Relaxed structures from a DFT study of Mg on Ga's site next to O on As's site in GaAs (F-43m)

They can include metastable forms and reference structures, such as a clean host or a free molecule. Learned potentials proposed many of the starting structures, and made any amorphous part.

A periodic cell (As127Ga127MgO), relaxed in HSE06:
256
Lattice="-11.367 11.367 11.367 11.367 -11.367 11.367 11.367 11.367 -11.367" pbc="T T T"
Ga 11.397 8.554 -8.554
As 7.11 7.109 -7.109
As 12.786 7.11 -7.11
As 9.954 9.954 -7.125
As 7.127 12.782 -7.127
Ga 5.696 5.686 -5.686
Ga 11.371 5.689 -5.689
Ga 17.039 5.686 -5.686
Ga 8.537 8.537 -5.699
Ga 14.207 8.52 -5.682
Ga 5.699 11.371 -5.696
Ga 8.523 14.209 -5.69
As 7.125 4.271 -4.271
As 12.787 4.263 -4.263
As 18.453 4.262 -4.262
As 4.266 7.098 -4.262
As 9.949 7.111 -4.269
As 15.626 7.102 -4.257
As 7.108 9.943 -4.267
As 4.27 12.786 -4.268
As 9.945 12.786 -4.268
Ga 5.712 2.855 -2.855
Ga 11.371 2.841 -2.841
Ga 17.04 2.832 -2.832
Ga 2.851 5.695 -2.819
Ga 8.536 5.69 -2.842
Ga 14.205 5.681 -2.838
Ga 5.689 8.523 -2.841
Ga 11.368 8.528 -2.845
Ga 2.847 11.371 -2.84
Ga 8.526 11.365 -2.846
Ga 5.682 14.211 -2.842
Ga 2.827 17.065 -2.825
As 7.105 1.417 -1.417
As 12.791 1.42 -1.42
As 18.464 1.418 -1.418
As 4.223 4.194 -1.439
As 9.951 4.264 -1.419
As 15.624 4.263 -1.415
As 1.419 7.11 -1.42
As 7.084 7.077 -1.418
As 12.786 7.107 -1.419
As 4.267 9.945 -1.421
As 9.937 9.937 -1.42
As 7.105 12.786 -1.423
As 4.26 15.631 -1.423
As 1.42 18.497 -1.414
O 1.883 1.264 -1.265
Mg 0.414 0.286 -0.286
Ga 2.81 2.589 -0.171
Ga 5.711 -0.024 0.024
Ga 11.369 0 0
Ga 17.049 -0.005 0.005
Ga 8.529 2.838 -0.004
Ga 14.206 2.845 0.013
Ga 5.651 5.64 -0.002
Ga 0.034 5.669 0.006
Ga 11.37 5.686 0.007
Ga 17.035 5.686 0.011
Ga 2.846 8.528 0.001
Ga 8.514 8.509 0.001
Ga -0.002 11.37 0.007
Ga 5.688 11.367 0.002
Ga 11.365 11.36 -0.003
Ga 2.839 14.213 -0.001
Ga 8.528 14.203 -0.003
Ga 0.003 17.066 -0.004
Ga 19.869 2.802 0.059
Ga 2.845 19.881 0.065
As 1.428 4.124 1.313
As 1.438 -1.405 1.404
As 7.129 -1.437 1.437
As 12.792 -1.42 1.42
As 18.49 -1.412 1.412
As 4.255 1.371 1.416
As 9.951 1.422 1.421
As 15.629 1.421 1.427
As 7.1 4.251 1.417
As 12.792 4.278 1.439
As 18.456 4.274 1.427
As -1.414 7.084 1.418
As 4.252 7.083 1.411
As 9.946 7.104 1.428
As 1.417 9.942 1.421
As 7.103 9.938 1.425
As 12.784 9.946 1.425
As -1.43 12.787 1.43
As 4.259 12.785 1.417
As 9.946 12.781 1.42
As 1.419 15.634 1.418
As 7.11 15.62 1.418
As 4.286 18.445 1.432
As -1.413 18.492 1.413
Ga 5.687 -2.85 2.85
Ga 11.365 -2.835 2.835
Ga 17.067 -2.832 2.832
Ga 8.533 0.002 2.847
Ga 14.21 0 2.847
Ga 19.947 0.03 2.784
Ga -0.045 2.826 2.821
Ga 5.665 2.831 2.822
Ga 11.369 2.844 2.843
Ga 2.831 5.601 2.769
Ga 8.52 5.678 2.839
Ga 0.001 8.511 2.84
Ga 5.677 8.509 2.837
Ga 2.838 11.365 2.839
Ga 8.532 11.359 2.847
Ga 0.001 14.212 2.838
Ga 5.676 14.21 2.836
Ga 2.84 17.049 2.847
Ga -2.83 17.066 2.829
Ga 2.845 -0.065 2.853
Ga 17.049 2.843 2.852
Ga -2.844 5.678 2.851
Ga 14.205 5.71 2.874
Ga 11.368 8.527 2.856
Ga -2.853 11.366 2.857
As 1.42 1.414 4.237
As 4.254 4.246 4.25
As 1.427 7.055 4.219
As 7.109 -4.268 4.268
As 12.797 -4.253 4.253
As 4.286 -1.432 4.289
As 9.952 -1.419 4.268
As 15.638 -1.422 4.26
As 7.096 1.42 4.254
As 12.79 1.423 4.266
As -1.416 4.267 4.268
As 9.946 4.262 4.26
As 15.627 4.269 4.273
As -4.265 7.107 4.268
As 7.102 7.099 4.26
As 12.794 7.148 4.312
As -1.42 9.938 4.263
As 4.255 9.935 4.251
As 9.953 9.949 4.283
As -4.283 12.785 4.29
As 1.419 12.786 4.26
As 7.091 12.776 4.254
As -1.418 15.636 4.256
As 4.259 15.623 4.265
Ga 11.346 -5.652 5.651
Ga 8.52 -2.834 5.681
Ga 14.216 -2.837 5.686
Ga 0.003 0.004 5.667
Ga 5.691 0.001 5.694
Ga 11.37 0.004 5.688
Ga 2.827 2.825 5.669
Ga 8.519 2.843 5.678
Ga 14.208 2.846 5.692
Ga -5.691 5.694 5.693
Ga -0.001 5.683 5.683
Ga 5.676 5.674 5.673
Ga 11.366 5.684 5.684
Ga -2.846 8.528 5.689
Ga 2.838 8.493 5.657
Ga 8.523 8.516 5.689
Ga -5.716 11.368 5.727
Ga 0.003 11.36 5.681
Ga 5.668 11.356 5.68
Ga -2.831 14.209 5.677
Ga 2.838 14.205 5.685
Ga 8.491 14.223 5.659
As 12.813 -7.072 7.072
As 9.941 -4.254 7.106
As 1.419 -1.418 7.1
As 7.11 -1.418 7.114
As 12.792 -1.419 7.107
As 4.26 1.423 7.103
As 9.943 1.423 7.103
As -4.265 4.266 7.103
As 1.42 4.257 7.1
As 7.102 4.263 7.101
As 12.787 4.267 7.11
As -7.113 7.117 7.121
As -1.421 7.107 7.105
As 4.26 7.094 7.098
As 9.951 7.099 7.1
As 1.425 9.928 7.089
As 7.089 9.94 7.093
As -4.267 9.95 7.116
As 9.896 12.745 7.084
As -1.416 12.786 7.103
As 4.257 12.782 7.104
As -7.144 12.806 7.173
Ga 11.082 -8.254 8.254
Ga 8.491 -5.659 8.511
Ga 5.676 -2.836 8.524
Ga 11.367 -2.833 8.526
Ga 2.839 0.001 8.521
Ga 8.528 0.003 8.531
Ga -0.005 2.841 8.52
Ga 5.682 2.842 8.523
Ga 11.362 2.847 8.526
Ga -2.848 5.689 8.524
Ga 2.841 5.675 8.521
Ga 8.523 5.69 8.525
Ga -5.702 8.545 8.536
Ga 0.002 8.524 8.523
Ga 5.682 8.515 8.524
Ga 11.322 8.545 8.541
Ga -2.838 11.371 8.529
Ga 2.839 11.354 8.522
Ga 8.502 11.308 8.565
Ga -8.557 11.538 8.778
As 4.259 -1.417 9.949
As 1.418 1.42 9.945
As 7.105 1.424 9.948
As 12.785 1.422 9.946
As -1.424 4.264 9.944
As 4.27 4.268 9.948
As 9.945 4.268 9.948
As -4.27 7.113 9.947
As 1.423 7.1 9.943
As -1.416 9.946 9.945
As 4.262 9.94 9.946
As 9.896 -7.084 9.988
As 7.091 -4.254 9.958
As 9.946 -1.42 9.953
As 7.127 7.127 9.952
As -7.112 9.951 9.996
As 10.017 10.025 9.956
Ga 8.58 8.583 11.337
Ga 2.838 -2.839 11.369
Ga 8.532 -2.847 11.375
Ga 5.688 -0.002 11.367
Ga 2.848 2.84 11.363
Ga 8.526 2.846 11.369
Ga -5.675 5.673 11.366
Ga 0.003 5.679 11.362
Ga 5.699 5.696 11.363
Ga -2.834 8.519 11.365
Ga 2.843 8.52 11.367
As 10.017 -9.956 12.709
As 4.255 -4.251 12.799
As 7.103 -1.425 12.796
As 4.267 1.421 12.789
As 1.425 4.26 12.785
As 7.108 4.267 12.791
As -1.415 7.099 12.786
As 4.271 7.106 12.789
Ga 5.677 -2.837 14.224
Ga 2.846 -0.001 14.206
Ga 0 2.841 14.2
Ga 5.689 2.841 14.211
Ga -2.847 5.686 14.201
Ga 2.849 5.681 14.204
As 1.419 1.42 15.624
As -1.425 4.261 15.621
As 4.266 4.262 15.636
As 4.252 -1.411 15.651
Ga 2.851 2.819 17.038
Ga 2.831 -2.769 17.133
Ga 0.034 -0.006 17.065
As 1.428 -1.313 18.61

A periodic cell (As127Ga127MgO, charge -1, net moment 1 μB), relaxed in HSE06:
256
Lattice="-11.367 11.367 11.367 11.367 -11.367 11.367 11.367 11.367 -11.367" pbc="T T T"
As 12.785 9.943 -9.939
Ga 11.359 8.527 -8.507
Ga 8.531 11.365 -8.515
As 7.102 7.108 -7.088
As 12.74 7.098 -7.054
As 9.939 9.938 -7.081
Ga 5.674 5.7 -5.66
Ga 17.045 5.685 -5.674
Ga 14.201 8.526 -5.681
Ga 11.285 5.7 -5.596
Ga 8.51 8.525 -5.64
As 15.622 7.105 -4.255
As 12.785 9.94 -4.266
As 7.104 9.996 -4.274
As 4.262 12.801 -4.263
As 7.082 4.294 -4.202
As 12.772 4.269 -4.247
As 4.29 7.143 -4.235
As 9.828 7.092 -4.123
Ga 2.865 5.7 -2.851
Ga 11.358 2.844 -2.83
Ga 17.047 2.842 -2.843
Ga 14.19 5.696 -2.825
Ga 5.729 8.577 -2.796
Ga 11.333 8.565 -2.824
Ga 8.565 11.371 -2.843
Ga 5.693 14.206 -2.832
Ga 2.842 17.05 -2.838
Ga 8.37 5.67 -2.589
As 1.445 1.437 -1.42
As 12.787 1.416 -1.418
As 9.961 4.242 -1.371
As 4.323 4.294 -1.443
As 15.626 4.263 -1.424
As 1.437 7.108 -1.423
As 12.758 7.103 -1.415
As 9.854 9.878 -1.419
As 4.251 9.996 -1.421
As 7.103 12.777 -1.422
As 4.261 15.632 -1.417
O 7.33 6.504 -1.195
Mg 8.177 8.113 -0.348
Ga 5.935 5.67 -0.155
Ga 0.014 0.01 0
Ga 8.552 2.805 0.027
Ga 14.218 2.832 0.001
Ga 2.884 2.872 -0.007
Ga 0.011 5.688 -0.01
Ga 2.885 8.525 -0.015
Ga 14.187 8.521 -0.006
Ga 11.297 11.308 -0.041
Ga 0.01 11.365 0.006
Ga 5.682 11.371 0.04
Ga 2.831 14.223 0.01
Ga 8.518 14.198 -0.007
Ga 5.677 17.048 0.011
Ga 2.837 19.888 0.006
Ga 11.366 5.682 0.065
As 4.402 7.092 1.303
As 7.106 9.878 1.329
As 18.476 -1.421 1.426
As -1.413 1.422 1.423
As 4.272 1.421 1.416
As 9.965 1.388 1.44
As 15.638 1.415 1.421
As 7.154 4.243 1.435
As 12.809 4.241 1.431
As 1.443 4.273 1.407
As -1.411 7.108 1.415
As 9.901 7.104 1.376
As 15.623 7.105 1.415
As 1.444 9.938 1.414
As 12.758 9.937 1.408
As -1.419 12.789 1.429
As 4.248 12.809 1.427
As 9.932 12.768 1.407
As 1.406 15.64 1.434
As 7.103 15.627 1.424
As -1.427 18.475 1.431
As 4.245 18.465 1.439
Ga 5.681 -2.847 2.845
Ga 17.053 -2.843 2.849
Ga 2.845 0.003 2.838
Ga 14.213 -0.004 2.842
Ga 0.017 2.85 2.833
Ga 5.695 2.844 2.833
Ga 17.055 2.852 2.832
Ga 2.929 5.7 2.76
Ga 8.59 5.682 2.842
Ga 14.209 5.683 2.846
Ga 0.018 8.527 2.834
Ga 11.323 8.487 2.798
Ga 5.701 8.565 2.808
Ga 8.484 11.308 2.772
Ga 2.845 11.372 2.845
Ga 5.677 14.211 2.85
Ga 8.526 -0.016 2.851
Ga 11.377 2.834 2.852
Ga -2.842 11.377 2.856
Ga -0.009 14.217 2.859
Ga -2.852 17.055 2.853
Ga 2.81 17.055 2.876
As -1.408 4.273 4.247
As 4.278 4.269 4.247
As 1.471 7.098 4.215
As 7.11 7.103 4.233
As 12.774 7.106 4.249
As 9.932 9.937 4.233
As 7.108 12.766 4.237
As 7.103 -4.267 4.267
As 12.793 -4.264 4.269
As 4.261 -1.424 4.262
As 9.948 -1.432 4.271
As 15.633 -1.417 4.264
As 1.426 1.423 4.258
As 7.107 1.416 4.262
As 12.795 1.413 4.27
As 18.477 1.44 4.25
As 9.956 4.241 4.284
As 15.634 4.265 4.263
As -1.414 9.943 4.26
As 4.259 9.94 4.26
As -4.262 12.804 4.287
As 1.416 12.79 4.268
As -1.435 15.64 4.285
As 4.255 15.634 4.274
Ga 8.525 -2.849 5.69
Ga 14.219 -2.836 5.694
Ga 0.003 0.005 5.687
Ga 5.682 -0.001 5.683
Ga 11.367 -0.004 5.688
Ga 17.049 0.024 5.671
Ga 8.526 2.832 5.693
Ga 14.211 2.848 5.686
Ga -2.832 2.856 5.673
Ga 2.85 2.85 5.67
Ga -5.68 5.683 5.684
Ga 0.034 5.688 5.652
Ga 5.7 5.696 5.665
Ga 11.371 5.683 5.684
Ga -2.836 8.521 5.679
Ga 2.844 8.526 5.676
Ga 8.519 8.521 5.662
Ga 14.198 8.518 5.673
Ga -0.004 11.37 5.687
Ga 5.682 11.367 5.671
Ga 11.35 11.353 5.662
Ga -2.849 14.239 5.726
Ga 2.828 14.217 5.692
Ga 8.52 14.192 5.668
As 12.801 -7.102 7.108
As 9.951 -4.268 7.108
As 7.104 -1.422 7.106
As 12.789 -1.417 7.108
As -1.415 1.442 7.09
As 4.259 1.421 7.101
As 9.946 1.415 7.113
As -4.259 4.265 7.103
As 1.432 4.267 7.097
As 7.101 4.263 7.101
As 12.788 4.265 7.109
As -1.403 7.098 7.087
As 4.269 7.105 7.097
As 9.94 7.105 7.098
As 15.625 7.104 7.1
As -4.262 9.938 7.101
As 1.42 9.943 7.103
As 7.106 9.947 7.096
As 12.777 9.941 7.095
As -1.426 12.788 7.114
As 4.259 12.788 7.101
As 7.106 15.621 7.099
Ga 8.525 -5.689 8.524
Ga 5.677 -2.838 8.527
Ga 11.374 -2.843 8.528
Ga 2.829 0 8.524
Ga 8.526 -0.004 8.532
Ga 14.196 0.024 8.524
Ga 0.008 2.844 8.519
Ga 5.682 2.842 8.522
Ga 11.357 2.852 8.53
Ga -2.831 5.681 8.519
Ga 2.851 5.685 8.52
Ga 8.52 5.688 8.521
Ga -5.685 8.519 8.524
Ga 0.003 8.52 8.523
Ga 5.685 8.529 8.519
Ga 11.361 8.522 8.521
Ga -2.845 11.359 8.528
Ga 2.841 11.366 8.524
Ga 8.527 11.366 8.519
Ga -5.697 14.177 8.512
As 9.952 -7.107 9.944
As 7.105 -4.259 9.944
As 4.254 -1.42 9.948
As 7.102 1.42 9.948
As -1.418 4.26 9.945
As 4.257 4.254 9.948
As 9.936 4.271 9.95
As -4.263 7.098 9.945
As 1.425 7.1 9.945
As 7.102 7.108 9.947
As 12.783 7.104 9.948
As -7.108 9.938 9.947
As -1.42 9.937 9.945
As 4.264 9.945 9.946
As 9.952 9.953 9.947
As 7.106 12.787 9.944
As 9.951 -1.421 9.951
As 1.395 1.399 9.95
As 12.775 1.44 9.952
As -4.258 12.781 9.951
Ga 8.529 -8.527 11.366
Ga 5.679 -5.679 11.362
Ga 8.527 -2.838 11.37
Ga 5.677 -0.001 11.369
Ga 2.826 2.825 11.362
Ga 8.524 2.84 11.371
Ga 0.002 5.678 11.366
Ga 5.683 5.678 11.367
Ga 11.357 5.69 11.373
Ga -2.842 8.518 11.367
Ga 2.848 8.518 11.367
Ga 8.528 8.529 11.369
Ga -5.681 11.36 11.363
Ga 0.009 11.351 11.368
Ga 5.69 11.363 11.368
As 7.108 -7.096 12.778
As 7.105 -1.414 12.794
As 4.256 1.418 12.792
As 1.418 4.254 12.79
As 7.103 4.26 12.794
As -1.42 7.099 12.789
As 4.266 7.099 12.793
As -4.264 9.937 12.789
As 1.429 9.935 12.79
Ga 8.531 -5.677 14.199
Ga 5.679 -2.845 14.203
Ga 2.82 -0.014 14.192
Ga -0.014 2.822 14.195
Ga 5.678 2.841 14.217
Ga -2.843 5.678 14.211
Ga 2.841 5.676 14.213
Ga 0.003 8.518 14.212
As 7.106 -4.263 15.625
As 4.253 -1.426 15.619
As 1.414 1.414 15.623
As -1.419 4.254 15.627
As 4.266 4.265 15.643
Ga 5.679 -0.013 17.042
Ga 2.837 2.834 17.046
Ga 0.004 5.676 17.05
As -1.417 1.418 18.465
As 4.252 1.399 18.461
Ga 2.833 -0.013 19.888
Ga 0.008 2.841 19.887

A periodic cell (As127Ga127MgO, charge -2), relaxed in HSE06:
256
Lattice="-11.367 11.367 11.367 11.367 -11.367 11.367 11.367 11.367 -11.367" pbc="T T T"
As 12.78 9.941 -9.937
Ga 11.351 8.532 -8.5
Ga 8.532 11.37 -8.509
As 7.1 7.112 -7.072
As 9.932 9.938 -7.073
As 12.732 7.099 -7.048
Ga 17.042 5.688 -5.67
Ga 14.192 8.528 -5.675
Ga 5.652 5.733 -5.621
Ga 11.269 5.708 -5.583
Ga 8.482 8.553 -5.61
As 15.617 7.107 -4.252
As 12.772 9.939 -4.261
As 7.058 10.008 -4.269
As 7.076 4.275 -4.215
As 12.768 4.268 -4.249
As 9.806 7.085 -4.11
As 4.383 7.215 -4.142
Ga 2.904 5.733 -2.873
Ga 8.553 11.359 -2.872
Ga 14.182 5.696 -2.823
Ga 11.309 8.567 -2.814
Ga 5.693 14.199 -2.832
Ga 2.84 17.05 -2.839
Ga 8.393 5.585 -2.586
Ga 6.002 8.512 -2.522
As 4.256 10.009 -1.467
As 1.441 1.43 -1.423
As 18.474 1.422 -1.424
As 9.998 4.197 -1.369
As 4.31 4.275 -1.449
As 15.623 4.264 -1.425
As 1.453 7.112 -1.425
As 12.749 7.103 -1.415
As 9.829 9.878 -1.411
As 7.099 12.769 -1.426
As 4.26 15.633 -1.419
O 7.433 6.255 -1.092
Mg 8.015 8.084 -0.51
Ga 5.939 5.584 -0.132
Ga 11.284 11.305 -0.056
Ga 0.01 0.008 -0.001
Ga 17.057 -0.001 0.004
Ga 8.559 2.794 0.034
Ga 14.214 2.834 0.004
Ga 2.88 2.863 -0.011
Ga 0.024 5.694 -0.019
Ga 14.177 8.522 -0.009
Ga 2.915 8.553 -0.043
Ga 0.016 11.37 0.006
Ga 5.653 11.359 0.028
Ga 2.827 14.228 0.013
Ga 8.51 14.191 -0.015
Ga 5.675 17.048 0.011
Ga 2.834 19.888 0.007
Ga 11.344 5.692 0.068
As 4.415 7.085 1.281
As 9.841 7.139 1.316
As 7.114 9.878 1.304
As 18.474 -1.418 1.431
As -1.413 1.423 1.423
As 4.27 1.414 1.419
As 9.971 1.376 1.445
As 15.636 1.418 1.423
As 12.799 4.247 1.427
As 1.447 4.274 1.403
As -1.405 7.111 1.409
As 15.618 7.106 1.41
As 1.452 9.938 1.407
As 12.746 9.938 1.401
As -1.419 12.79 1.429
As 4.248 12.819 1.427
As 9.929 12.769 1.404
As 1.401 15.645 1.436
As -1.433 18.478 1.437
As 4.242 18.465 1.441
As 7.156 4.197 1.472
Ga 2.941 5.708 2.744
Ga 5.678 -2.848 2.848
Ga 2.842 -0.001 2.839
Ga 0.021 2.853 2.829
Ga 17.057 2.862 2.825
Ga 8.593 5.693 2.819
Ga 14.203 5.684 2.843
Ga 0.025 8.532 2.826
Ga 11.291 8.474 2.765
Ga 5.711 8.567 2.783
Ga 8.469 11.305 2.758
Ga 2.846 11.377 2.839
Ga 5.674 14.216 2.849
Ga 11.387 -2.856 2.862
Ga 17.054 -2.841 2.863
Ga 8.53 -0.025 2.856
Ga 14.217 -0.008 2.85
Ga 5.695 2.817 2.856
Ga 11.379 2.832 2.854
Ga -2.843 11.375 2.852
Ga -0.013 14.22 2.863
Ga -2.861 17.061 2.866
Ga 2.804 17.06 2.881
As 18.477 1.458 4.239
As -1.406 4.279 4.243
As 4.277 4.268 4.243
As 1.477 7.099 4.207
As 7.11 7.103 4.223
As 12.758 7.11 4.232
As 4.264 9.939 4.247
As 9.926 9.938 4.221
As 7.108 12.771 4.234
As 7.103 -4.267 4.27
As 12.819 -4.255 4.294
As 4.257 -1.427 4.266
As 9.953 -1.437 4.275
As 15.635 -1.413 4.274
As 1.425 1.424 4.258
As 7.11 1.397 4.277
As 12.797 1.415 4.272
As 9.952 4.247 4.274
As 15.631 4.27 4.258
As -1.412 9.941 4.255
As -4.264 12.797 4.283
As 1.416 12.791 4.267
As -1.439 15.641 4.289
As 4.253 15.639 4.276
Ga 0.039 5.693 5.646
Ga 8.529 -2.853 5.695
Ga 14.274 -2.853 5.749
Ga -0.003 0.01 5.688
Ga 5.68 -0.011 5.694
Ga 11.375 -0.008 5.692
Ga 17.064 0.035 5.668
Ga 8.529 2.834 5.689
Ga -2.829 2.862 5.669
Ga 2.85 2.853 5.669
Ga 14.214 2.851 5.688
Ga -5.68 5.683 5.682
Ga 5.703 5.696 5.657
Ga 11.368 5.684 5.677
Ga -2.835 8.521 5.676
Ga 2.851 8.528 5.667
Ga 8.516 8.522 5.652
Ga 14.187 8.514 5.662
Ga -0.003 11.366 5.684
Ga 5.681 11.368 5.663
Ga 11.344 11.35 5.653
Ga -2.853 14.23 5.722
Ga 2.827 14.22 5.692
Ga 8.52 14.194 5.666
As 12.816 -7.091 7.114
As 9.958 -4.268 7.111
As 7.106 -1.427 7.113
As 12.799 -1.413 7.11
As 4.256 1.42 7.102
As 9.948 1.418 7.111
As 15.625 1.438 7.1
As -1.415 1.452 7.09
As -4.261 4.266 7.102
As 1.434 4.272 7.095
As 7.1 4.264 7.098
As 12.783 4.27 7.106
As -1.401 7.098 7.084
As 4.273 7.107 7.092
As 9.935 7.106 7.093
As 15.619 7.105 7.094
As -4.263 9.936 7.098
As 1.424 9.94 7.098
As 7.107 9.949 7.092
As 12.771 9.938 7.09
As -1.423 12.781 7.112
As 4.26 12.787 7.098
As 7.106 15.624 7.1
Ga 8.529 -5.687 8.523
Ga 5.674 -2.838 8.531
Ga 11.388 -2.841 8.529
Ga 2.821 0.001 8.523
Ga 8.529 -0.001 8.532
Ga 14.192 0.036 8.539
Ga 0.008 2.849 8.516
Ga 5.681 2.842 8.521
Ga 11.35 2.862 8.532
Ga -2.831 5.681 8.517
Ga 2.855 5.688 8.517
Ga 8.515 5.692 8.52
Ga -5.688 8.517 8.521
Ga 0.006 8.519 8.52
Ga 5.69 8.529 8.516
Ga 11.356 8.52 8.518
Ga -2.845 11.356 8.528
Ga 2.852 11.355 8.522
Ga 8.527 11.369 8.516
Ga -5.698 14.168 8.511
Ga 0.014 14.184 8.537
Ga 5.679 14.209 8.523
As 9.957 -7.105 9.943
As 7.107 -4.258 9.942
As 4.25 -1.418 9.948
As 9.956 -1.418 9.949
As 1.392 1.404 9.95
As 7.101 1.422 9.949
As -1.42 4.262 9.946
As 4.258 4.257 9.948
As -4.263 7.098 9.945
As 1.428 7.1 9.945
As 7.1 7.11 9.948
As 12.779 7.105 9.948
As -7.11 9.936 9.945
As -1.418 9.934 9.945
As 4.271 9.94 9.948
As 9.948 9.952 9.946
As 12.764 1.458 9.952
As 9.928 4.279 9.951
As -4.257 12.774 9.952
As 1.436 12.764 9.951
Ga 8.533 -8.524 11.364
Ga 5.678 -5.675 11.357
Ga 8.531 -2.835 11.366
Ga 5.674 0.002 11.369
Ga 2.824 2.827 11.362
Ga 8.522 2.843 11.375
Ga 0.003 5.677 11.367
Ga 5.681 5.68 11.371
Ga 11.351 5.695 11.377
Ga -2.838 8.515 11.371
Ga 2.853 8.514 11.371
Ga 8.524 8.532 11.373
Ga 0.014 11.342 11.372
Ga -5.681 11.356 11.364
As 7.109 -7.088 12.769
As 7.104 -1.415 12.79
As 4.254 1.421 12.795
As -4.263 4.261 12.789
As 1.42 4.258 12.794
As 7.101 4.262 12.799
As -1.412 7.101 12.797
As 4.269 7.099 12.8
As -4.264 9.934 12.791
As 1.434 9.93 12.795
Ga 8.535 -5.672 14.193
Ga 5.676 -2.847 14.198
Ga 2.811 -0.017 14.186
Ga -0.019 2.821 14.19
Ga 5.674 2.847 14.225
Ga -2.841 5.677 14.211
Ga 2.842 5.678 14.225
As 7.106 -4.262 15.62
As 4.248 -1.428 15.613
As 1.412 1.416 15.621
As -1.415 4.258 15.629
As 4.272 4.276 15.658
Ga 5.675 -0.017 17.038
Ga 2.835 2.838 17.044
Ga 0.016 5.678 17.051
As -1.414 1.421 18.462
As 4.248 1.392 18.457
Ga 2.829 -0.017 19.884
Ga 0.016 2.847 19.883
